Computed values

Task: estimate the HSEsol result for triclinic Ga₇Re(BF₄)₈ (P1).
Answer: density 3.05 g/cm^3 and decomposition energy ΔEd (compound minus competing phases) 156 meV per atom

Q: What does r2SCAN+U+rVV10 give for galaxite (MnAl₂O₄)?
A: The density is 4.18 g/cm^3 and the decomposition energy ΔEd (compound minus competing phases) is -27 meV per atom.
As measured, it has a density of 4.04 g/cm³ (spinel, X-ray density).

Task: estimate the r2SCAN+rVV10 result for orthorhombic ordered ZnTe₀.₈S₀.₂ (Imm2).
Answer: density 5.52 g/cm^3, decomposition energy ΔEd (compound minus competing phases) 30 meV per atom and cohesive energy of the solid 2.74 eV per atom

Task: estimate the r²SCAN result for trigonal Hf₁₆N (P-3m1) (NM calculation).
Answer: density 13.20 g/cm^3, cohesive energy of the solid 6.52 eV per atom and DOS(EF) 0.555 per eV per atom

Task: estimate the r2SCAN+rVV10 result for orthorhombic CuMg₂InS₄ (Pmn2₁).
Answer: density 3.39 g/cm^3, decomposition energy ΔEd (compound minus competing phases) 44 meV per atom and cohesive energy of the solid 3.96 eV per atom

Task: estimate the r2SCANh result for TiSn7O16 (C2).
Answer: density 6.81 g/cm^3 and decomposition energy ΔEd (compound minus competing phases) 25 meV per atom

Q: What does r²SCAN give for paratellurite (TeO₂)?
A: The density is 5.87 g/cm^3, the decomposition energy ΔEd (compound minus competing phases) is -61 meV per atom and the cohesive energy of the solid is 3.71 eV per atom.
As measured, it has a density of 5990 kg/m³ (tetragonal 422) and a cohesive energy of 241.8 kcal/mol.

Task: estimate the vdW-DF3-opt2 result for monoclinic Nb₂PdTe₆ (C2/m).
Answer: density 7.52 g/cm^3, decomposition energy ΔEd (compound minus competing phases) 30 meV per atom and DOS(EF) 0.44 per eV per atom

Task: estimate the r2SCAN+rVV10 result for orthorhombic BaIn₂Te₄ (Cccm).
Answer: density 5.49 g/cm^3, decomposition energy ΔEd (compound minus competing phases) -56 meV per atom and cohesive energy of the solid 3.44 eV per atom

Task: estimate the r2SCAN+rVV10 result for monoclinic KMgSbTe₃ (P2₁/m).
Answer: density 4.42 g/cm^3, decomposition energy ΔEd (compound minus competing phases) 11 meV per atom and cohesive energy of the solid 2.91 eV per atom

Task: estimate the r²SCAN result for tetragonal Cd₃BeTe₄ (I-42m).
Answer: density 5.61 g/cm^3, decomposition energy ΔEd (compound minus competing phases) 18 meV per atom and cohesive energy of the solid 2.54 eV per atom

Task: estimate the HSEsol result for cubic Hg₂₇OS₂₆ (F-43m).
Answer: density 7.80 g/cm^3 and decomposition energy ΔEd (compound minus competing phases) 34 meV per atom

Task: estimate the r2SCAN+U result for tetragonal Zn₂Fe₇O₁₂ (I4₁/amd).
Answer: density 5.21 g/cm^3 and decomposition energy ΔEd (compound minus competing phases) 6 meV per atom

Q: What does r²SCAN give for 6H-Ba₃Cr₂MoO₉?
A: The density is 6.41 g/cm^3, the decomposition energy ΔEd (compound minus competing phases) is -50 meV per atom and the cohesive energy of the solid is 5.74 eV per atom.

Task: estimate the r²SCAN result for monoclinic TaV₁₅P₆₄ (C2).
Answer: density 3.66 g/cm^3, decomposition energy ΔEd (compound minus competing phases) 9 meV per atom and cohesive energy of the solid 4.12 eV per atom

Q: What does r2SCAN+rVV10 give for triclinic Bi₃SiS₆ (P-1)?
A: The density is 5.60 g/cm^3, the decomposition energy ΔEd (compound minus competing phases) is 65 meV per atom and the cohesive energy of the solid is 3.55 eV per atom.